First-principles data

silver subfluoride (Ag2F) in P-3m1 was studied in WC, where its average DOS within approximately ±0.2 eV of the Fermi level equals 0.130 states/eV per atom. Within DFT-r2SCAN, tetragonal Ti-W-Co-Al compound TiWCoAl5 in P4/mmm is found to have an average DOS within approximately ±0.2 eV of the Fermi level of 0.586 states/eV per atom. Within LAK, bcc W is found to have an average DOS within approximately ±0.2 eV of the Fermi level of 0.331 states/eV per atom and a mean Fermi speed of 8.590 10⁵ m/s. orthorhombic ordered Ti0.5Hf0.5 in Pmm2 was studied in DFT-r2SCAN, where its average DOS within approximately ±0.2 eV of the Fermi level equals 0.782 states/eV per atom. Within RPBE, rhombohedral Li-Au-Ag-Cd compound Li2AuAgCd4 in R3m is found to have an average DOS within approximately ±0.2 eV of the Fermi level of 0.291 states/eV per atom. A 2D sheet of WHfS4 (tungsten hafnium sulfide) (in the unit cell of WMoS4) was studied in DFT-r2SCAN, where its average DOS within approximately ±0.2 eV of the Fermi level equals 0.392 states/eV per atom. Pd5Ge2Si3 in C2/m was studied in DFT (LDA) (remark: doubtful: the average over energy may be far from the value at the Fermi level itself, and can even change the other way), where its average DOS within approximately ±0.2 eV of the Fermi level equals 0.331 states/eV per atom. A15 GeNb3 in Pm-3n was studied in DFT-PBE, where its average DOS within approximately ±0.2 eV of the Fermi level equals 1.426 states/eV per atom. Within DFT-PBE, rutile O2W is found to have an average DOS within approximately ±0.2 eV of the Fermi level of 0.261 states/eV per atom. orthorhombic La2Au3Sb (lanthanum gold antimonide) in Pmm2 (+1% biaxial strain in (001), no Poisson relaxation) was studied in DFT-PBEsol, where its average DOS within approximately ±0.2 eV of the Fermi level equals 0.540 states/eV per atom. Co2ZrSi2 in I4/mmm was studied in DFT-r2SCAN, where its average DOS within approximately ±0.2 eV of the Fermi level equals 0.441 states/eV per atom. NbMoN2 in R-3m was studied in WC, where its average DOS within approximately ±0.2 eV of the Fermi level equals 0.653 states/eV per atom and its mean Fermi speed equals 5.438 10⁵ m/s.